{"compound": "MoSi2", "space_group": "I4/mmm", "system": "Ir interstitial", "method": "PBEsol on r²SCAN geometries", "remark": "not checked against measurements; may not be converged with the cell's size", "solution energy (against bulk Ir) [eV]": 4.49}
{"compound": "Hf0.5Zr0.5O2:Ba (Pca2₁, 3.12% cation-site substitution, 1.56% of O sites vacant for charge balance)", "system": "(111) film at +3% biaxial strain, one quasi-random Zr16Hf15BaO63 cell, uniform polarization reversal with oxygen crossing the cation planes, through Pbcm", "method": "r²SCAN+rVV10", "remark": "this method missed its lab check; real films switch at far lower fields", "intrinsic coercive field from the path's steepest slope (forward) [MV/cm]": 16.4, "intrinsic coercive field from the path's steepest slope (backward) [MV/cm]": 14.8}
{"compound": "gaseous V(SMe)4", "system": "name: tetrakis(methanethiolato)vanadium", "method": "r²SCAN-D4//ωB97X-D3(BJ)", "remark": "not checked against measurements; the double hybrid and the other functionals disagree", "vertical ionization energy [eV]": 7.43, "adiabatic ionization energy [eV]": 7.07}
{"compound": "bare WC(0001), ending in W", "system": "ordered monolayer of the phosphonic acid C8H19O3P (R-PO(OH)2 → RPO3H* + ½ H2, R = octyl)", "method": "rev-vdW-DF2", "remark": "not checked against measurements; a small difference, which magnifies errors", "reaction energy per added molecule (on going from 3.42 to 3.90 per nm², negative if favourable) [eV]": -4.1, "reaction energy per added molecule (on going from 3.90 to 4.55 per nm², negative if favourable) [eV]": -4.8}
{"compound": "beta-Ga2O3", "space_group": "C2/m", "system": "P on O's site, on the O site with 4 Ga neighbours at a mean 2.01 Å, net spin 0 μB at charge +5 and 1 μB at charge +4", "method": "HISS", "remark": "it has rearranged away from the named sites; the same atoms are lower as another defect; one charge is never the lowest (negative U); an unsure charge correction; the host also self-traps holes; from an extrapolated curve; such barriers missed their lab check, and real ones can be far lower", "Marcus capture barrier (hole capture at charge +4) [eV]": 0.17}
{"compound": "CH2CH2OH on EtCp-precovered Mo(110) (2.3 EtCp/nm²)", "system": "1.75 nm² cell", "method": "r²SCAN+rVV10//rev-vdW-DF2", "remark": "the same calculation in rev-vdW-DF2 missed its lab check on clean surfaces", "formation energy (against CH4(g), H2O(g) and H2(g)) [eV]": 1.71}
{"compound": "the reaction CHCHCCCHCHC* → CCHCHCC* + C2H2* on Ir(100)", "method": "r²SCAN+rVV10//rev-vdW-DF2", "remark": "the same calculation in rev-vdW-DF2 missed its lab check", "activation barrier from the adsorbed reactant [eV]": 1.39}
{"compound": "aqueous cleavage of the Ti-N bond of Ti(OOH)(OH)2-NHTi(OH)3 (a cluster model of titanium nitride in peroxide) by H2O2 (keeping its O-O bond)", "system": "3 further explicit waters, etchant at 1 mol/L, a path on which the metal first binds the new group", "method": "PBE0-D3(BJ)/SMD//B3LYP-D4", "remark": "this method missed its lab check; the vibrations don't confirm a saddle; includes the metal's uptake of water; the metal may hold too few waters; forms with a further bridge, which can be much lower, were left out", "Gibbs energy of the fourth transition state relative to the separated reactants (Ti-N breaks, 25 °C) [kJ/mol]": 2.6}
{"compound": "reaction Ni(CH2CHCH2)(Cp)* → Ni(Cp)* + CH2CHCH2* on Ni/Si-terminated NiSi(111) precovered with 2.6 N(CH3)2 per nm²", "system": "1.16 nm² cell", "method": "rev-vdW-DF2", "remark": "this method missed its lab check on clean surfaces' barriers; the barrier may be too high, as the path starts above the reactants' lowest state; the layer rearranges into a higher form than its reference, and a lower one may exist; it binds differently on the clean surface", "energy of the transition state less that on the clean surface, both relative to the gas [eV]": 1.13}
{"compound": "GaN", "system": "Fe dopant on a Ga site adjacent to a P dopant on a N site, charge -1, spin 2, about Cs symmetry, nucleus: Fe with 3 N at 1.99 to 2.07 Å and 1 P at 2.25 Å, part of the defect and with the most spin", "method": "DD-PBE0 on HSE06 geometries", "remark": "transition-metal guests' couplings missed their lab check; the orbital term is left out, and may be large", "isotropic ⁵⁷Fe hyperfine coupling a [MHz]": -11.5, "axial ⁵⁷Fe hyperfine coupling b (A∥ = a + 2b) [MHz]": 5.43}
{"compound": "bare Au(111) surface", "system": "ordered monolayer of the carboxylic acid C8H8O2 (R-COOH → RCOO* + ½ H2, R = benzyl), 3.43 molecules per nm², 1 per cell", "method": "BEEF-vdW on rev-vdW-DF2 geometries", "remark": "this kind of calculation missed its lab check; such changes were mostly too negative; without the herringbone reconstruction", "change in work function on coating [eV]": -0.45}
{"compound": "amorphous InGaZnO4", "system": "O atom (bonded to 1 In, 1 Ga and 1 Zn; 3.98 Å from the defect) at an O vacancy with one H 4.0 Å away (charge -1; as H on metal; the missing O was bonded to 1 In, 1 Ga and 1 Zn; the metals nearest to the vacant site are Ga at 1.4 Å, In at 1.7 Å, Zn at 2.2 Å, Zn at 3.3 Å and In at 3.5 Å)", "method": "r2SCAN", "remark": "not checked against measurements; a learned potential made the glass; metals trap two of the electrons, and in HSE06 such forms are almost never as stable as charge +1; without the cell's charged background, about 0.2 eV higher per unit of positive charge; with the core hole its sign may differ", "initial-state O 1s binding-energy shift (relative to its element's mean in the defect-free film) [eV]": -0.26, "initial-state O 1s binding-energy shift (relative to the same atom without the defect) [eV]": 0.06}
{"compound": "amorphous In-Ga-Zn-O (In:Ga:Zn = 2:1:1)", "system": "mean spectrum of 64 random O atoms, defect-free, 1 eV broadening, energy scale calibrated to ZnO's measured peak", "method": "r²SCAN with a full core hole", "remark": "not checked against measurements; a learned potential made the glass", "peak cross-section of the O K-edge absorption (1st of 2 peaks) [Mb]": 0.92, "peak cross-section of the O K-edge absorption (2nd of 2 peaks) [Mb]": 0.76}
{"compound": "2H-MoS2", "system": "N dopant on a S site, net spin 1 μB at charge 0 and 0 μB at charge -1", "method": "DD-r²SCAN", "remark": "from an extrapolated curve; such barriers missed their lab check, and real ones can be far lower", "classical capture barrier from the configuration-coordinate curves (hole capture at charge -1) [eV]": 0.76}
{"compound": "gaseous AsCl2(NHMe)", "system": "name: dichloro(methylamino)arsine", "method": "binary-encounter-Bethe (BEB) theory on G0W0 levels//ωB97X-D3(BJ)", "remark": "not checked against measurements", "total electron-impact ionization cross section at 12 eV [Å²]": 0.559, "total electron-impact ionization cross section at 15 eV [Å²]": 2.60, "total electron-impact ionization cross section at 20 eV [Å²]": 6.42, "total electron-impact ionization cross section at 30 eV [Å²]": 11.6, "total electron-impact ionization cross section at 50 eV [Å²]": 15.6, "total electron-impact ionization cross section at 70 eV [Å²]": 16.3}
{"compound": "amorphous In-Ga-Zn-O (In:Ga:Zn = 1:1:2)", "system": "12 O atoms (those within 4 Å of the defect) at an O vacancy (charge +2; the missing O was bonded to 2 Ga and 1 Zn; nearest metals Zn at 2.6 Å, Ga at 2.9 Å, Ga at 3.0 Å, Zn at 3.1 Å and Zn at 3.2 Å)", "method": "r2SCAN", "remark": "not checked against measurements; a learned potential made the glass; includes a lasting rearrangement of the glass; without the cell's charged background, about 0.2 eV higher per unit of positive charge", "mean initial-state O 1s binding-energy shift (relative to the same atoms without the defect) [eV]": 0.26}
{"compound": "homogeneous gas reaction in which HfF4 and Ga(CH3)3 swap ligands to yield Hf(CH3)F3 and Ga(CH3)2F", "method": "ωB97X-D3(BJ)", "reaction entropy at 298 K and 1 bar [J/(mol K)]": 23.0, "zero-point contribution to the reaction enthalpy [kJ/mol]": -1.6}
{"compound": "hydroxylated, reconstructed SrO-terminated (001) surface of tetragonal SrTiO3, with OH bridging two Sr and lattice OH, after adsorbing 3.3 HF per nm²", "system": "removal of one surface atom as SrF2(g), 1.21 nm² cell", "method": "RPBE//r²SCAN+rVV10", "remark": "not checked against measurements; an upper bound", "removal energy (at the easiest site found, with any ligands taken from the surface) [eV]": 2.87}
{"compound": "amorphous In-Ga-Zn-O (In:Ga:Zn = 5:1:3)", "system": "O atom (bonded to 2 In and 2 Zn; 2.97 Å from the defect) at interstitial H (charge +1; as a hydroxyl; nearest metals In at 2.5 Å, In at 2.6 Å, Zn at 2.6 Å, In at 2.7 Å and Zn at 2.7 Å)", "method": "r2SCAN", "remark": "such values missed their lab check; a learned potential made the glass", "quadrupole coupling C_Q of ¹⁷O [MHz]": 2.78, "field-gradient asymmetry η": 0.75}
{"compound": "V_O+NH near the interface of amorphous Al2O3 on amorphous InGaZnO4", "system": "6.4 Å into the amorphous InGaZnO4 from interface 1", "method": "HSE06", "remark": "one site in one model; the passivant doesn't stay bonded at the defect; its depth differs with its charge; this method missed its lab check", "isotropic N-14 hyperfine coupling of the atom with the most spin (charge state +3) [MHz]": 22.8}
{"compound": "AlOs", "space_group": "Pm-3m", "system": "vacancy-mediated Sb diffusion, on Os's site, paired with a vacancy of Os", "method": "optB86b-vdW on r²SCAN geometries", "remark": "not checked against measurements", "solute-vacancy binding energy (positive if they attract) [eV]": 0.28}
{"compound": "reconstructed a-Al2O3 surface with F", "system": "one impact of a neutral 25 eV Ar atom, incident along the normal, aimed at a point 0.1 Å from the middle of the widest gap between the top atoms, on a line that passes 0.39 Å from Al 1.4 Å below the top and 1.55 Å from O 0.9 Å below the top, slab at 0 K, depths below the host's highest atom, negative above it", "method": "r²SCAN molecular dynamics", "remark": "one trajectory, not a mean; a learned potential made the glass", "kinetic energy of the slab (at 55.5 fs) [eV]": 9.16, "kinetic energy of the slab (at 76.1 fs) [eV]": 7.75, "kinetic energy of the slab (at 118.1 fs) [eV]": 8.07, "kinetic energy of the slab (at 138.3 fs) [eV]": 9.78, "kinetic energy of the slab (at 158 fs) [eV]": 9.56, "kinetic energy of the slab (at 199.7 fs) [eV]": 8.20}
{"compound": "regular Si–Si bond with an extra H near the interface of SiO2 on Si0.25Ge0.75(001) at its own relaxed lattice constant", "system": "0.7 Å into the Si0.25Ge0.75 from interface 2", "method": "HISS", "remark": "one site in one model; not checked against measurements", "binding energy (positive if bound) relative to a free H atom (charge 0 before and after) [eV]": 1.24, "binding energy (positive if bound) relative to a free H atom (Fermi level at the VBM of Si0.25Ge0.75) [eV]": 1.83, "binding energy (positive if bound) relative to a free H atom (Fermi level at mid-gap of Si0.25Ge0.75) [eV]": 1.27}
{"compound": "gaseous NbO(NH2)", "system": "name: amidooxoniobium", "method": "binary-encounter-Bethe (BEB) theory on G0W0 levels//ωB97X-D3(BJ)", "remark": "not checked against measurements", "peak total electron-impact ionization cross section [Å²]": 10.4, "electron energy at the peak of the ionization cross section [eV]": 73}